First-principles data

## amorphous SiO2 after drying, with 1.4 free OH/nm² and exposed, strained Si centers, O atom (bonded to P, and to Si of the surface) of intact adsorbed BuPO3H2, θ = 0.69 nm⁻²
HSE06 ΔSCF on r2SCAN+rVV10 geometries results
remark: its lab check passed, but had no case like this; one small patch, and a learned potential made the glass; the surface is metastable, as it has a lower form; at best metastable, as a reacted form is lower
O 1s core-electron binding energy (CEBE) from the adsorbate-free substrate's vacuum level on a scale anchored to one measured line: 539.09 eV
O 1s core-level shift with respect to the substrate line: 0.93 eV